Computed values

2×1 reconstruction of Si(100) with one OH and one H coadsorbed on each dimer and OH at the same end of every dimer in a row, reaction O-H* + HfCp(NMe2)3 → O-Hf(C5H5)(NMe2)2* + HNMe2 (HfCp(NMe2)3 = (cyclopentadienyl)tris(dimethylamido)hafnium), lateral cell area 1.18 nm², under 10 Pa of gas | transition-state theory on r2SCAN+rVV10 (remark: this method missed its lab check on sticking probabilities) | log10(r_net / s⁻¹) per site at 150 °C, competing reactions neglected 4.1 | log10(r_net / s⁻¹) per site at 250 °C, competing reactions neglected 4.1 | log10(r_net / s⁻¹) per site at 350 °C, competing reactions neglected 3.9 | log10(r_net / s⁻¹) per site at 450 °C, competing reactions neglected 3.4
bare TiN(100), reaction [C6H6N]* + Ru(chd)(CO)3 → [C6H6N]Ru(chd)(CO)2* + CO (Ru(chd)(CO)3 = tricarbonyl(1,3-cyclohexadiene)ruthenium) at a full inhibitor layer of aniline (bound by aniline → C6H6N* + ½ H2; 4.5 per nm²), less one molecule per cell,, 1.78 nm² cell, gas at 10 Pa | transition-state theory on r2SCAN+rVV10 (remark: not checked against measurements; a spectator ligand has slipped on or left its metal; an unconfirmed saddle; the separated products may be too high; with estimated vibrations) | log10(r_net / s⁻¹) per site at 150 °C, competing reactions neglected -22.4 | log10(r_net / s⁻¹) per site at 250 °C, competing reactions neglected -18.5 | log10(r_net / s⁻¹) per site at 350 °C, competing reactions neglected -15.8
bare (111) face of copper, reaction AlMe2(OiPr) → C5H12AlO* + H* (by C-H scission; AlMe2(OiPr) = isopropoxodimethylaluminium) at a full inhibitor layer of acetylacetone (enol) (bound by Hacac → C5H7O2* + ½ H2; 2.7 per nm²), lateral cell area 1.48 nm², under 10 Pa of gas | transition-state theory on rev-vdW-DF2//r2SCAN+rVV10 (remark: not checked against measurements; the inhibitors move aside, over an unknown barrier; with estimated vibrations) | log10(r_net / s⁻¹) per site at 150 °C, competing reactions neglected -12.1
bare Mo(110), reaction [C4H9S]* + InCp → C5H5* + [C4H9S]In (InCp = (cyclopentadienyl)indium) at a full inhibitor layer of butanethiol (bound by BuSH → C4H9S* + ½ H2; 5.9 per nm²), less one molecule per cell,, 1.54 nm² cell, gas at 10 Pa | transition-state theory on optB88-vdW//r2SCAN+rVV10 (remark: not checked against measurements; from a constrained structure, not a true saddle; with estimated vibrations) | log10(r_net / s⁻¹) per site at 150 °C, competing reactions neglected -18.0 | log10(r_net / s⁻¹) per site at 250 °C, competing reactions neglected -13.4 | log10(r_net / s⁻¹) per site at 350 °C, competing reactions neglected -10.3
amorphous HfO₂ surface bearing 6.7 OH groups per nm², reaction [C4H9S]* + Hf(NO3)4 → NO3* + [C4H9S]Hf(NO3)3 at a full inhibitor layer of butanethiol (bound by BuSH + OH* → C4H9S* + H2O; 3.3 per nm²), less one molecule per cell,, lateral cell area 1.19 nm², under 10 Pa of gas | transition-state theory on ωB97M-V//r2SCAN+rVV10 (remark: not checked against measurements; no saddle was found; one patch of a glass that a learned potential made; the products lie above the transition state; with estimated vibrations) | log10(r_net / s⁻¹) per site at 150 °C, competing reactions neglected -11.4 | log10(r_net / s⁻¹) per site at 250 °C, competing reactions neglected -5.3 | log10(r_net / s⁻¹) per site at 350 °C, competing reactions neglected -2.5
Si0.5Ge0.5(100)-(2×1), with one H on each dimer atom, reaction Ge-H* + SiH3Cl → Ge-SiH3* + HCl, 1.22 nm² cell, gas at 10 Pa | transition-state theory on ωB97M-V//r2SCAN+rVV10 (remark: r2SCAN+rVV10 missed its lab check on sticking probabilities; one random arrangement of the alloy; with estimated vibrations) | log10(r_net / s⁻¹) per site at 150 °C, competing reactions neglected -17.5 | log10(r_net / s⁻¹) per site at 250 °C, competing reactions neglected -13.8 | log10(r_net / s⁻¹) per site at 350 °C, competing reactions neglected -11.3 | log10(r_net / s⁻¹) per site at 450 °C, competing reactions neglected -9.4
bare W(110), reaction [C4H9S]* + HfCp(OMe)3 → OMe* + [C4H9S]Hf(C5H5)(OMe)2 (HfCp(OMe)3 = (cyclopentadienyl)trimethoxohafnium) at a full inhibitor layer of butanethiol (bound by BuSH → C4H9S* + ½ H2; 6.1 per nm²), 1.48 nm² cell, gas at 10 Pa | transition-state theory on r2SCAN+rVV10 (remark: not checked against measurements; an inhibitor lifts off the surface, over an unknown barrier; from a constrained structure, not a true saddle; the final products' energy is unknown; with estimated vibrations) | log10(r_net / s⁻¹) per site at 150 °C, competing reactions neglected -82.6 | log10(r_net / s⁻¹) per site at 250 °C, competing reactions neglected -68.2 | log10(r_net / s⁻¹) per site at 350 °C, competing reactions neglected -58.4
wurtzite-type CoO(0001) surface with a bridging OH coverage of 5.7 nm⁻² (model of the native oxide of Co), reaction Ru(tmm)(CO)3 → Ru(tmm)(CO)2* + CO (Ru(tmm)(CO)3 = tricarbonyl(trimethylenemethane)ruthenium) at a full inhibitor layer of 3-hexyne (bound by hexyne + H* → C6H11*; 2.8 per nm²), lateral cell area 1.40 nm², under 10 Pa of gas | transition-state theory on HSE06-D3(BJ)//r2SCAN+rVV10 (remark: not checked against measurements; from a constrained structure, not a true saddle; the final products' energy is unknown; with estimated vibrations) | log10(r_net / s⁻¹) per site at 150 °C, competing reactions neglected -50.8 | log10(r_net / s⁻¹) per site at 250 °C, competing reactions neglected -41.2 | log10(r_net / s⁻¹) per site at 350 °C, competing reactions neglected -34.7
α-cristobalite SiO2(101) with 4.9 OCH3 per nm², reaction OMe* + RuO4 → RuO4(OMe)* (bound by one of its O in the place of that OMe), 1.63 nm² cell, gas at 10 Pa | transition-state theory on r2SCAN+rVV10 (remark: this method missed its lab check on sticking probabilities; the product can fall back, so it assumes a further step that takes 1 s; with estimated vibrations) | log10(r_net / s⁻¹) per site at 150 °C, competing reactions neglected -21.1 | log10(r_net / s⁻¹) per site at 250 °C, competing reactions neglected -19.6 | log10(r_net / s⁻¹) per site at 350 °C, competing reactions neglected -18.7 | log10(r_net / s⁻¹) per site at 450 °C, competing reactions neglected -17.9
Ru(0001) with O adatoms occupying 25% of the hcp hollow sites in a (2×2) array, reaction MoO2Cl2 → MoO2Cl* + Cl* at a full inhibitor layer of (dimethylamino)trimethylsilane (bound by SiMe3(NMe2) → SiC3H9* + C2H6N*; 1.1 per nm²), less one molecule per cell,, lateral cell area 1.76 nm², under 10 Pa of gas | transition-state theory on r2SCAN+rVV10 (remark: not checked against measurements; an upper limit; with estimated vibrations) | log10(r_net / s⁻¹) per site at 250 °C, competing reactions neglected 4.2 | log10(r_net / s⁻¹) per site at 400 °C, competing reactions neglected 4.2 | log10(r_net / s⁻¹) per site at 550 °C, competing reactions neglected 4.1
a-Si₃N₄ with 4.3 NH₂/nm² and 4.3 NH/nm², reaction [C2H3O2]* + MoCp2H2 → H* + [C2H3O2]MoH(C5H5)2 (MoCp2H2 = bis(cyclopentadienyl)dihydridomolybdenum) at a full inhibitor layer of acetic acid (bound by AcOH + NH2* → C2H3O2* + NH3; 4.3 per nm²), less one molecule per cell,, lateral cell area 1.16 nm², under 10 Pa of gas | transition-state theory on HSE06-D3(BJ)//r2SCAN+rVV10 (remark: not checked against measurements; a higher saddle may lie on the way; an unconfirmed saddle; its edge-sharing tetrahedra may be unusually reactive; one patch of a glass that a learned potential made; the slab has a lower form; with estimated vibrations) | log10(r_net / s⁻¹) per site at 150 °C, competing reactions neglected -28.5 | log10(r_net / s⁻¹) per site at 250 °C, competing reactions neglected -23.4 | log10(r_net / s⁻¹) per site at 350 °C, competing reactions neglected -19.9
hydroxylated rutile SnO₂(110) with terminal and bridging OH at 4.7 and 4.7 per nm² respectively, reaction O-H* + Ru(EtCp)2 → O-Ru(EtCp)* + EtCpH (Ru(EtCp)2 = bis(ethylcyclopentadienyl)ruthenium), lateral cell area 1.29 nm², under 10 Pa of gas | transition-state theory on HSE06-D3(BJ)//r2SCAN+rVV10 (remark: r2SCAN+rVV10 missed its lab check on sticking probabilities; an electron probably moves on adsorption; its electronic state is in doubt; sensitive to the slab's thickness) | log10(r_net / s⁻¹) per site at 150 °C, competing reactions neglected -18.2 | log10(r_net / s⁻¹) per site at 250 °C, competing reactions neglected -14.7 | log10(r_net / s⁻¹) per site at 350 °C, competing reactions neglected -12.3 | log10(r_net / s⁻¹) per site at 450 °C, competing reactions neglected -10.6
Cu2O(100) with 5.6 bridging OH per nm² (a model of copper's native oxide), carrying the product of O-H* + Ru(acac)2(CO)2 → O-Ru(acac)(CO)2* + Hacac, reaction Ru(acac)(CO)2* + H2 → RuH(CO)2* + Hacac, lateral cell area 1.43 nm², under 10 Pa of gas | transition-state theory on r2SCAN+rVV10 (remark: not checked against measurements; a lower path may exist; the precursor's own reaction is doubtful; the reference surface relaxed to a lower form; the surface rearranged as it relaxed) | log10(r_net / s⁻¹) per site at 150 °C, competing reactions neglected -8.7 | log10(r_net / s⁻¹) per site at 250 °C, competing reactions neglected -6.6 | log10(r_net / s⁻¹) per site at 350 °C, competing reactions neglected -5.2 | log10(r_net / s⁻¹) per site at 450 °C, competing reactions neglected -4.2
bare WC(0001) with W termination, reaction HfCl4 → HfCl3* + Cl* at a full inhibitor layer of aniline (bound by aniline → C6H6N* + ½ H2; 3.4 per nm²), less one molecule per cell,, lateral cell area 0.88 nm², under 10 Pa of gas | transition-state theory on r2SCAN+rVV10 (remark: not checked against measurements; from a constrained structure, not a true saddle; the layer has a lower form; with estimated vibrations) | log10(r_net / s⁻¹) per site at 150 °C, competing reactions neglected 4.2 | log10(r_net / s⁻¹) per site at 250 °C, competing reactions neglected 4.1 | log10(r_net / s⁻¹) per site at 350 °C, competing reactions neglected 4.0
amorphous Al₂O₃ surface bearing 7.2 OH groups per nm², reaction [C6H6N]* + WOCl4 → Cl* + [C6H6N]WOCl3 at a full inhibitor layer of aniline (bound by aniline + OH* → C6H6N* + H2O; 4.5 per nm²), lateral cell area 1.11 nm², under 10 Pa of gas | transition-state theory on r2SCAN+rVV10 (remark: not checked against measurements; from a constrained structure, not a true saddle; one patch of a glass that a learned potential made; the constraint may raise the top; the slab has a lower form; with estimated vibrations) | log10(r_net / s⁻¹) per site at 250 °C, competing reactions neglected -16.9 | log10(r_net / s⁻¹) per site at 400 °C, competing reactions neglected -13.2 | log10(r_net / s⁻¹) per site at 550 °C, competing reactions neglected -10.8
H/Ge(100)-(2×1) at one H per dimer atom, reaction Ge-H* + MoO2Cl2 → Ge-(MoO2Cl2·H)*, lateral cell area 1.28 nm², under 10 Pa of gas | transition-state theory on optB88-vdW//r2SCAN+rVV10 (remark: r2SCAN+rVV10 missed its lab check on sticking probabilities; the product can fall back, so it assumes a further step that takes 1 s; with estimated vibrations) | log10(r_net / s⁻¹) per site at 150 °C, competing reactions neglected -10.5 | log10(r_net / s⁻¹) per site at 250 °C, competing reactions neglected -11.1 | log10(r_net / s⁻¹) per site at 350 °C, competing reactions neglected -11.4 | log10(r_net / s⁻¹) per site at 450 °C, competing reactions neglected -11.7
bare (111) face of rhodium, reaction Ru(EtCp)2 → Ru(EtCp)* + EtCp* (Ru(EtCp)2 = bis(ethylcyclopentadienyl)ruthenium) at a full inhibitor layer of butanethiol (bound by BuSH → C4H9S* + ½ H2; 7.0 per nm²), less one molecule per cell,, lateral cell area 0.99 nm², under 10 Pa of gas | transition-state theory on optB88-vdW//r2SCAN+rVV10 (remark: not checked against measurements; a surface atom is drawn up, over an unknown barrier; from a constrained structure, not a true saddle; its electronic state is in doubt; r2SCAN+rVV10's magnetism here may be an artefact; the final products' energy is unknown; the reference layer relaxed to a lower form; with estimated vibrations) | log10(r_net / s⁻¹) per site at 150 °C, competing reactions neglected -54.4 | log10(r_net / s⁻¹) per site at 250 °C, competing reactions neglected -44.2 | log10(r_net / s⁻¹) per site at 350 °C, competing reactions neglected -37.3